amorphous In-Ga-Zn-O (In:Ga:Zn = 1:1:2), O atom (bonded to 2 Ga and 1 Zn; 2.77 Å from the defect) at interstitial H (charge -1; as a hydroxyl; nearest metals Zn at 2.4 Å, Ga at 2.6 Å, Ga at 2.7 Å, Zn at 3.0 Å and Ga at 3.0 Å) by HSE06 on r2SCAN geometries (remark: such values missed their lab check; a learned potential made the glass; metals trap two of the electrons, and in HSE06 such forms are almost never as stable as charge +1) → quadrupole coupling C_Q of ¹⁷O 5.60 MHz
bare Cu(100), ordered monolayer of the thiol C11H24S (R-SH → RS* + ½ H2, R = undecyl), 4.51 molecules per nm², 2 per cell by r2SCAN+rVV10 on rev-vdW-DF2 geometries (remark: not checked against measurements; without the metal adatoms that real thiolates bind) → reaction energy per molecule (from the uncoated surface and the gas, negative if favourable) -2.55 eV
Mg3Au [P63cm], r2SCAN structure by r2SCAN with spin–orbit coupling + Boltzmann transport with a constant mean free path (remark: the same calculation in r2SCAN missed its lab check; may not be converged) → apparent carrier density from the size of the mean Hall coefficient at 295 K 3.99 ×10²² cm⁻³, Hall mobility at 295 K per nm of mean free path 0.876 cm²/(V s)
amorphous Si3N4 with 4.3 NH2 and 4.3 NH per nm², methoxo(methyl)bis(methylcyclopentadienyl)hafnium adsorbed on a full inhibitor layer of acetic acid (bound by AcOH + NH2* → C2H3O2* + NH3; 4.3 per nm²), less one molecule per cell,, 1.16 nm² cell by r2SCAN+rVV10 (remark: one patch of a glass that a learned potential made; the slab has a lower form) → shortest distance from the molecule's H to an inhibitor's O 2.39 Å, height of the precursor's Hf above the undisturbed layer's top heavy atom 1.6 Å, net Bader charge of the adsorbed molecule 0.02 e
pristine (100) face of TiN, ordered monolayer of the carboxylic acid C13H26O2 (R-COOH → RCOO* + ½ H2, R = dodecyl), 3.2 molecules per nm², 2 per cell by rev-vdW-DF2 → number of gauche bonds in the tails 0 per cell, mean number of bonds to the surface 2 per molecule, mean bond length from the molecule's O to the surface's Ti 2.09 Å
Pca21-phase HfO₂ with silicon on 3.12% of its cation sites and charge-uncompensated vacancies on 1.56% of its O sites, stress-free, one quasi-random Hf31SiO63 cell, uniform polarization reversal with the polar and spacer layers swapping roles by HSE06 on r2SCAN+rVV10 geometries (remark: not checked against measurements; may be too low, as this method's own top may lie elsewhere; another path to the same state is lower) → switching barrier 50.6 meV per formula unit
lead interstitial in amorphous Si₃N₄, charge +1, Fermi level at mid-gap, mean over cells' lowest sites by DD-PBE0 on r2SCAN geometries (remark: not checked against measurements; a learned potential made the glass; charge or spin leaves the guest in some cells; the guest binds to a flaw of the glass in some cells) → solution energy (against a free Pb atom) -0.10 eV
reaction Ti(cyclo[CCHCHCHCHCH])(C6H6)* → Ti(C6H6)* + cyclo[CCHCHCHCHCH]* on Si-terminated C54-TiSi2(111) by rev-vdW-DF2 (remark: the saddle has no imaginary mode on a rigid slab) → Ti-C distance in the transition state (breaking bond) 2.90 Å, net Bader charge on the adsorbate in the transition state 0.15 e, zero-point correction to the forward barrier 0.00 eV